Simulation summary

With hybrid DFT (HSE06), we obtain for the (100) surface of ThPt2B2C (space group I4/mmm) (3.8 Å film) a density of states within about 0.2 eV of the Fermi energy of 0.347 states/eV per atom.
With HISS+SOC, we obtain for the (010) surface of Cd5S2SeTe2 (space group Cm) (8.7 Å film) a calculated minimum direct band gap of 2.504 eV.
With MS0, we obtain for Hf-site Zr in L21 HfNi2Al (1 in 8) (remark: doubtful: it includes the strain energy of another functional's geometry) a substitution energy E_sub of 0.13 eV.
With DFT (r2SCAN), we obtain for Si substituting for Bi in Ni2In2Bi (space group P3m1) (1 in 6) (remark: doubtful) a substitution energy E_sub of -0.74 eV.
Calculations on a neutral As-on-Al antisite (site 5 of 6) in Al6AsSb5 (space group Cm) (48-atom cell) with MN15 yield a calculated maximum bandgap in the neighbourhood of the Fermi energy of 2.420 eV and a calculated ε(lowest unoccupied) − ε(highest occupied) of 2.420 eV.
Calculations on Fe4Pt3Pd2 (space group C2/m) with PBEsol+DMFT yield a largest local d moment surviving at long times in the paramagnet of 2.777 Bohr magnetons and a max. instantaneous d moment of 2.937 Bohr magnetons.
Calculations on the (10-10) La6RhSn2 surface (space group P-62m) (7.3 Å film) with PET-OMat-S (machine-learned potential) yield a surface energy per unit area of 0.74 J/m2.
With DFT (LDA), we obtain for Al substituting for Ta in rock-salt TaC (space group Fm-3m) (12.5% Al) a density of states within about 0.4 eV of the Fermi energy of 0.296 states/eV per atom.
Calculations on a neutral F vacancy in Cs2CaMnF6 (space group Fm-3m) (30-atom cell) with hybrid DFT (HSE06) (remark: doubtful: the moment doesn't fit the electron count, so bands are partly filled on this k-mesh) yield a calculated maximum bandgap in the neighbourhood of the Fermi energy of 3.123 eV, a calculated ε(lowest unoccupied) − ε(highest occupied) of 0.000 eV, a net spin magnetization integrated over the cell of 14.5 Bohr magnetons and a maximum local spin moment of 4.498 Bohr magnetons.
With DFT-PBEsol, we obtain for the (100) CaAu2Si2 surface (space group I4/mmm) (6.5 Å film) a surface energy per unit area of 1.06 J/m2.
Calculations on the (100) BaFeRhP2 surface (space group I-4m2) (3.8 Å film) with DFT (r2SCAN) yield an average distance from each atom to its closest neighbor of 2.433 Å, a film thickness measured between the outermost atomic centers of 3.315 Å and a separation of the closest pair of atoms of 2.228 Å.
With hybrid DFT (HSE06), we obtain for TlSe-type In0.5Ga0.5Te a calculated maximum bandgap in the neighbourhood of the Fermi energy of 0.209 eV and a calculated ε(lowest unoccupied) − ε(highest occupied) of 0.209 eV.
With HSEsol, we obtain for the (110) surface of PbSbO2I (space group P21/m) (11.0 Å film) (remark: doubtful: it includes the strain energy of another functional's geometry) a surface energy per unit area of 0.35 J/m2.
With hybrid DFT (HSE06), we obtain for a neutral Ga monovacancy in Pt2CuGa (space group P4/mmm) (32-atom cell) a density of states within about 0.4 eV of the Fermi energy of 0.221 states/eV per atom.
Calculations on the (110) HfTiMoPd surface (space group P4mm) (6.8 Å film) with PET-OMAD-S (machine-learned potential) yield a surface energy per unit area of 2.03 J/m2.
With r2SCAN+rVV10, we obtain for AgCoF4 (space group Cmmm) (remark: not the ground state) a net magnetization of 0.67 μB/atom.